First-principles data

Within SevenNet-l3i5 (machine-learned potential), hexagonal Pd2RuNiGe2 (P-6m2) is found to have an E_f of -0.2 eV per atom.

Within MACE-MPA-0 (machine-learned potential), Cd3CTe (Pmmm) (remark: doubtful: it relaxed to a cell whose proportions differ from the given one's by over 8%) is found to have an E_f of 0.5 eV per atom.

Within TPSS, monoclinic Lu2TaNbO8 (P2) (remark: doubtful: it includes the strain energy of another functional's geometry) is found to have an E_f of -3.2 eV per atom.

monoclinic Nb4AsP3 (Cc) (Cc configuration, 38% heteroatomic pairs) was studied in DFT-PBE (remark: doubtful: it includes the strain energy of another functional's geometry), where its E_f equals -0.9 eV per atom.

monoclinic TiTa2NbC4 (Cm) was studied in SevenNet-l3i5 (machine-learned potential), where its E_f equals -0.7 eV per atom.

Within DFT-PBE, tetragonal Ba3HfSn2O9 (P4/mmm) is found to have an E_f of -2.6 eV per atom.

Within rSCAN, In2ScAlO6 (P-6m2) (remark: doubtful: it includes the strain energy of another functional's geometry) is found to have an E_f of -2.7 eV per atom.

trigonal NbSSe (P-3m1) was studied in DFT (LDA) (remark: doubtful: it includes the strain energy of another functional's geometry), where its E_f equals -1.1 eV per atom.

tetragonal Ta3Si5 (P4/mmm) was studied in DFT-PBEsol, where its E_f equals 0.0 eV per atom.

Within DFT-PBEsol, orthorhombic CsCu2Cl3 (Cmcm) is found to have an E_f of -1.0 eV per atom.

Within DFT-r2SCAN, monoclinic HfPtS4 (P2/m) (remark: doubtful: it includes the strain energy of another functional's geometry) is found to have an E_f of -1.0 eV per atom.

rhombohedral ScIn3B3 (R3m) was studied in DFT (LDA) (remark: doubtful: it includes the strain energy of another functional's geometry), where its E_f equals 0.5 eV per atom.

MgIn2TiO6 (P4/mmm) was studied in DFT-r2SCAN, where its E_f equals -1.9 eV per atom.

Within DFT-PBEsol, monoclinic PtNiCo2 (C2/m) is found to have an E_f of 0.0 eV per atom.

β1-Ni3Si was studied in PET-OMat-S (machine-learned potential), where its E_f equals -0.4 eV per atom. Experimentally, Ni3Si (Pm-3m) has a formation enthalpy of -35.5 kcal/mol (β', cubic).

Within PBE+D3(BJ), hexagonal SiC (P-6m2) is found to have an E_f of 0.9 eV per atom. Experiment gives SiC (phase not stated) a formation enthalpy of -65.3 kJ/mol (298 K, marked uncertain).